bare (010) surface of NiSi (space group Pnma, b < a and b < c), Cl atom (in Cl2Sn; bonded to Sn, and to Ni of the surface) of reacted SnCl4 (split into Cl2Sn (on Ni and Si) and 2 × Cl (on Si)), adsorbed at an areal density of 0.89/nm² by r2SCAN ΔSCF on r2SCAN+rVV10 geometries (remark: its lab check passed, but had no case like this; the thin slab distorts; the surface is metastable, as it has a lower form; other products may be lower) => Cl 2p3/2 core-electron binding energy (CEBE) from E$_F$ on a scale anchored to one measured line 198.01 eV
Al$_2$O$_3$ (amorphous, bare surface), Cl atom (bonded to Al of the surface) of reacted HCl (split into Cl (on Al) and H (on O)), adsorbed at an areal density of 0.90/nm² by HSE06 ΔSCF on r2SCAN+rVV10 geometries (remark: its lab check passed, but had no case like this; one small patch, and a learned potential made the glass; other products may be lower) => binding energy E$_b$ of the chlorine 2p3/2 level with respect to the vacuum level of the surface without adsorbates (calibrated to one measured line) 204.38 eV
clean Ru(0001), Cl atom (in ClIn; bonded to In) of reacted InCl3 (split into ClIn (on Ru) and 2 × Cl (on Ru)), adsorbed at an areal density of 0.99/nm² by PBEsol ΔSCF on r2SCAN+rVV10 geometries (remark: its lab check passed, but had no case like this; other products may be lower; a charge-transfer final state, so the main line may lie higher) => Cl 2p3/2 core-electron binding energy (CEBE) from E$_F$ on a scale anchored to one measured line 198.06 eV
clean Ir(111), Cl atom (bonded to Al, and to Ir of the surface) of intact adsorbed AlMe2Cl, adsorbed at an areal density of 0.98/nm² by PBEsol ΔSCF on r2SCAN+rVV10 geometries (remark: its lab check passed, but had no case like this; partly dissociated, with a bond stretched by over 18%) => Cl 2p3/2 core-electron binding energy (CEBE) from E$_F$ on a scale anchored to one measured line 198.53 eV
clean Cu(111), Cl atom (bonded to Mo) of intact adsorbed MoCl5, adsorbed at an areal density of 1.14/nm² by RPBE ΔSCF on r2SCAN+rVV10 geometries (remark: its lab check passed, but had no case like this; a charge-transfer final state, so the main line may lie higher; may include a change of magnetic state) => Cl 2p3/2 core-electron binding energy (CEBE) from E$_F$ on a scale anchored to one measured line 197.38 eV
TiN(100) (clean surface), Cl atom (bonded to Si) of intact adsorbed Si2Cl6, adsorbed at an areal density of 0.86/nm² by PBEsol ΔSCF on r2SCAN+rVV10 geometries (remark: its lab check passed, but had no case like this; partly dissociated, with a bond stretched by over 18%; a charge-transfer final state, so the main line may lie higher) => Cl 2p3/2 core-electron binding energy (CEBE) from E$_F$ on a scale anchored to one measured line 199.46 eV
clean Mo(110), Cl atom (bonded to 3 Mo of the surface) of reacted MoO2Cl2 (split into ClMo (on Mo), 2 × O (on Mo) and Cl (on Mo)), adsorbed at an areal density of 0.89/nm² by PBEsol ΔSCF on r2SCAN+rVV10 geometries (remark: its lab check passed, but had no case like this; other products may be lower) => Cl 2p3/2 core-electron binding energy (CEBE) from E$_F$ on a scale anchored to one measured line 199.41 eV
am-InGaZnO$_4$ with a surface OH concentration of 6.9 per nm², Cl atom (bonded to Ga of the surface; accepting 2 H bonds from O) of reacted SiCl4 (split into Cl3Si (on O) and Cl (on Ga)), adsorbed at an areal density of 0.86/nm² by HSE06 ΔSCF on r2SCAN+rVV10 geometries (remark: its lab check passed, but had no case like this; one small patch, and a learned potential made the glass; the surface is metastable, as it has a lower form; other products may be lower) => binding energy E$_b$ of the chlorine 2p3/2 level with respect to the vacuum level of the surface without adsorbates (calibrated to one measured line) 203.04 eV